We ran r2SCAN meta-GGA on the (010) face of MgAlSiP3 (Cc) and found that its γ_surf is 0.9 J/m^2.